Q: What does DFT (r2SCAN) give for oxygen vacancy (V_O) in amorphous indium gallium zinc oxide with In:Ga:Zn = 3:2:1 (174-atom supercell, sample 1) (remark: a learned potential made the glass; not checked against measurements)?
A: The Em (long-range, from the deepest site), q = +2 is 1.25 eV.

Q: What does r2SCAN with HSE06 band edges give for Sc substituting for Nb (ScNb) in ζ-Nb₂O₅ (Δμi = 0 for all elements, relative to the elemental phases) (remark: not checked against measurements)?
A: The E_form (EF at midgap) is 0.93 eV and the most stable charge state with the Fermi level at midgap is -2 e.

Q: What does a mean-field microkinetic model on r2SCAN+rVV10//rev-vdW-DF2 (worse than guessing on published processes) give for Ru growth on Ru(0001) by thermal ALD with (trimethylenemethane)Ru(CO)₃, HI and H₂ pulsed in that order (doses: 10 Pa for 2 s then 100 Pa for 10 s then 100 Pa for 10 s, with 5 s purges, tmm: trimethylenemethane) (remark: this model missed its lab check; the model has no sink for the precursor's carbon, so any that stays limits growth; no growth of Ru, with solid C favoured; that may be false, as this functional puts deposition too far uphill; not yet steady)?
A: The net growth per cycle (GPC) of Ru at 100 °C is 0.10 atoms/nm².

Task: estimate the r2SCAN-D4//PBE0-D3(BJ) result for the gas-phase reaction BF3 + NH3 → BF2(NH2) + HF (remark: not checked against measurements).
Answer: ΔH(298 K) of reaction 24.8 kJ mol⁻¹

Task: estimate the optB88-vdW//rev-vdW-DF2 result for the CH₃CCCCH₃/Mo(110) adsorption system (remark: the same calculation in rev-vdW-DF2 missed its lab check).
Answer: formation energy w.r.t. CH₄(g) + H₂(g) 3.04 eV

Q: What does DFT (r2SCAN) give for O vacancy in the vicinity of the a-InGa₃Zn₂O₈/a-HfO₂ interface (2.6 Å into the amorphous InGa3Zn2O8 from interface 2, total charge +2, reaction: H in the O vacancy + H on a nearby anion → the vacancy + H2) (remark: one path at one site in one model; the reactants have a lower arrangement; only H's modes are counted; not checked against measurements)?
A: The ZPE correction to the forward barrier (H) is -0.110 eV, the ZPE correction to the forward barrier (D) is -0.078 eV, the zero-point correction to the reverse barrier with hydrogen is -0.025 eV, the zero-point energy correction to the reverse barrier for deuterium is -0.017 eV, the ΔE_ZPE (reaction, H) is -0.085 eV and the reaction ZPE change, products minus reactants, with D is -0.060 eV.

Task: estimate the DFT (PBEsol) result for the band of the bend of OH bonded to two Hf (the 2nd highest in wavenumber of 5 such; 2 modes per cell) at the reacting site after the step (O)2HfCl2* + H2O → (O)2HfCl(OH)* + HCl (earlier: HfCl4 binds at O-H and loses Cl as HCl, then the grafted group loses Cl as HCl to another O-H) on hydroxylated monoclinic HfO2(-111), with 2.3 terminal OH and 2.3 bridging OH per nm² (1.3 nm² cell) (remark: not checked against measurements; the product may have lower forms).
Answer: IIR per cell (E ⊥ surface) 40 km/mol

Task: estimate the B3LYP-D4/C-PCM with no outer waters result for [In(C₃H₂O₄)₂(H₂O)₂]⁻(aq) (octahedral, singlet, ligand bound by 4 carboxyl O; ligand, in any protonation state: malonate) (remark: a structure keeps a stray imaginary mode).
Answer: min. In–O bond length (ligand carboxyl O) 2.139 Å, largest distance from In to a coordinated carboxyl O atom 2.154 Å and indium–water bond length 2.266 Å

Task: estimate the B2GP-PLYP-D3(BJ)//ωB97X-D3(BJ) result for the unimolecular gas-phase decomposition of CuF(OH) to CuF + OH (remark: not checked against measurements; the double hybrid and the other functionals disagree).
Answer: bond strength (BDE, 0 K) 2.20 eV

Q: What does PBE0-D3(BJ)//ωB97X-D3(BJ) give for the gas-phase dissociative electron attachment e⁻ + AlMe3(thf) → AlMe3⁻ + THF (thf: tetrahydrofuran) (remark: not checked against measurements)?
A: The thermodynamic energy threshold E_thr at 0 K is 0.92 eV.

Q: What does RPBE//rev-vdW-DF2 give for the reaction [NiCl2]2(g) + 7/5 Si2H6(g) → Ni2Si(s) + 2/5 SiHCl3(g) + 7/5 SiCl2(g) + 4 H2(g) (remark: this method missed its lab check, putting depositions too far uphill)?
A: The ΔE_elec of reaction is -3.95 eV, the ΔrG at 200 °C, pi = 1 bar for every gas is -5.67 eV, the ΔrG at 300 °C, pi = 1 bar for every gas is -5.98 eV and the ΔrG at 400 °C, pi = 1 bar for every gas is -6.30 eV.

Task: estimate the ωB97M-V/SMD//B3LYP-D4 result for Si-Si bond cleavage in SiH₂(OH)-SiH₂SiH₃ (a cluster model of silicon) by F⁻ in aqueous solution (3 added explicit waters, c(etchant) = 1 mol/L, along the associative path) (remark: this method missed its lab check).
Answer: ΔG‡ at 25 °C (maximum rise in G from the reactants or any prior minimum) 45.2 kJ mol⁻¹, log10(k_Eyring/s⁻¹) per bond at 25 °C with 1 mol/L etchant 4.9 and log k2 (Eyring, per bond, k2 in M⁻¹ s⁻¹, 25 °C, infinite dilution) 4.9

Task: estimate the PBE0-D3(BJ)//ωB97X-D3(BJ) result for the gas-phase dissociative ionization e⁻ + Al(SiH3)Cl → AlCl + SiH3⁺ + 2 e⁻ (remark: not checked against measurements).
Answer: thermodynamic energy threshold E_thr at 0 K 9.39 eV

Task: estimate the rev-vdW-DF2 result for CH₂-for-S substitution in a suspended 2H-MoS₂ monolayer.
Answer: stable charge state at midgap Fermi level 0.00 e

Task: estimate the r2SCAN+rVV10 result for the etch step (*O)2SiF2 + HCl(g) → (*O)SiClF2 + *OH (HCl breaking the Si-O back bond; once the site has reacted with 1 HF) on SiO₂(101) (α-cristobalite, 4.9 F/nm²) (in-plane cell area of 1.63 nm²) (remark: this method missed its lab check on barriers).
Answer: activation barrier relative to the adsorbed reactants 1.40 eV, transition-state energy relative to the separated reactants 1.19 eV, backward barrier 0.87 eV and overall activation energy (maximum energy increase from any state to any subsequent state) 1.40 eV

Q: What does PBE0-D3(BJ)//ωB97X-D3(BJ) give for the gas-phase ion-pair formation e⁻ + GeCl3(OPh) → GeCl2(OPh)⁺ + Cl⁻ + e⁻ (remark: not checked against measurements)?
A: The thermodynamic energy threshold E_thr at 0 K is 8.26 eV.

Task: estimate the ωB97M-V//ωB97X-D3(BJ) result for the dissociative (e,2e) reaction of gas-phase SnFBr leading to neutral SnF and the Br⁺ ion (remark: not checked against measurements).
Answer: thermodynamic energy threshold E_thr at 0 K 15.09 eV

Task: estimate the rev-vdW-DF2 result for the SiF₂CH₃* → SiFCH₃* + F* step on the Si-terminated IrSi(011) slab (axes b < a < c) (remark: this method missed its lab check).
Answer: activation barrier relative to the adsorbed reactant 0.06 eV

Q: What does ωB97M-V//r2SCAN+rVV10 give for trimethylaluminium adsorbed on a full inhibitor layer of (dimethylamino)trimethylsilane (bound by SiMe3(NMe2) + H* → SiC3H9* + C2H7N; 2.7 per nm²), less one molecule per cell, on non-crystalline Al₂O₃ with 7.2 surface OH groups per square nanometer (supercell area of 1.11 nm²) (remark: not checked against measurements; one patch of a glass that a learned potential made; the slab has a lower form)?
A: The E_ads of the molecule (negative = bound) is -1.82 eV.

Task: estimate the HSE06 (relaxed in HSE06) result for interstitial O in amorphous In-Zn-O with an In/Zn atomic ratio of 1/5 (at a site where it rests at charge 0 as a peroxide ion, with O bonded to In at 2.13 Å, In at 2.44 Å, and O bonded to Zn at 1.97 Å, Zn at 2.07 Å, In at 2.22 Å) (remark: a learned potential made the glass; not checked against measurements, and a related check on crystals missed; one site in one model).
Answer: defect correlation energy U_eff -1.07 eV

Task: estimate the B2GP-PLYP-D3(BJ)//ωB97X-D3(BJ) result for the gas-phase dissociative ionization e⁻ + BeF → Be⁺ + F + 2 e⁻ (remark: not checked against measurements).
Answer: thermodynamic energy threshold E_thr at 0 K 14.84 eV

Task: estimate the rev-vdW-DF2//r2SCAN+rVV10 result for the removal of one surface atom as CuCl2(g) on Cl-adsorbed Cu(110) (θ = 5.6 Cl/nm², initially adsorbate-free surface) (cell area 0.72 nm²) (remark: not checked against measurements; an upper bound).
Answer: ΔE_removal at the most favorable site found, with any ligands drawn from the surface 4.42 eV

Q: What does r2SCAN+rVV10 give for the reaction Si-Si + HF → Si-F + H-Si of one molecule with one Si-Si bond in Si₄₀C₄₄H₆₀ model of a-SiC:H at 42 at% H (at one representative 2.48 Å bond, attacked Si coordinated to 3 C and 1 Si, leaving Si coordinated to 3 C and 1 Si at 99°, 107° and 110° to that bond) (remark: not checked against measurements; the glass is a bond-switching model)?
A: The energy of the unreacted molecule adjacent to the bond vs. the isolated molecule and guest-free glass is -0.43 eV.

Task: estimate the transition-state theory on r2SCAN+rVV10 result for the reaction Si-O + HF → Si-F + H-O of one molecule with one Si-O bond in amorphous SiOₓ with x = 1.5 (modelled as Si44O66) (at one 1.65 Å bond picked for a low product, with the attacked Si bonded to 2 O and 2 Si, and the leaving O to 2 Si at an angle of 153° to the bond) (remark: not checked against measurements; the glass is a bond-switching model; no tunnelling or back reaction).
Answer: log10 of the pre-exponential factor in s⁻¹ at 900 °C, including the zero-point contribution 11.9